According to the study of adsorption in HSE06+D4 (starting from r2SCAN's structures), a (1 0 0)-oriented surface of W2La2O9 (No. 2) has an E_ads of OH (HSE06+D4) of 2.35 eV. At the the study of adsorption in HSE06+D4 (starting from r2SCAN's structures) level, a (1 1 0)-oriented surface of AlLa3O6 (No. 36) shows an E_ads of OH (HSE06+D4) of 1.11 eV. According to the study of adsorption in HSE06+D4 (starting from r2SCAN's structures), a (0 1 0)-oriented surface of orthorhombic Ti2La2O7 (No. 36) has an E_ads of OH (HSE06+D4) of 2.22 eV. According to the study of adsorption in HSE06+D4 (starting from r2SCAN's structures), a (1 1 -3)-oriented surface of Al3Au2Sr (No. 12) has an E_ads of OH (HSE06+D4) of -1.52 eV, an adsorption energy ΔE_Cl calculated with HSE06+D4 of -2.02 eV and a HSE06-D4 adsorption energy of Cl relative to that of OH of -0.50 eV. According to the study of adsorption in HSE06+D4 (starting from r2SCAN's structures), the (311) surface of murdochite-type Ni6MnO8 (Fm-3m) has an E_ads of OH (HSE06+D4) of -0.44 eV. According to the study of adsorption in HSE06+D4 (starting from r2SCAN's structures), a (0 0 1)-oriented surface of Ti3Li2O7 (No. 11) has an E_ads of OH (HSE06+D4) of 2.01 eV. At the the study of adsorption in HSE06+D4 (starting from r2SCAN's structures) level, the (011) surface of Mg4NiPb (Immm) shows an E_ads of OH (HSE06+D4) of -1.73 eV, an adsorption energy ΔE_Cl calculated with HSE06+D4 of -2.26 eV and a HSE06-D4 adsorption energy of Cl relative to that of OH of -0.53 eV.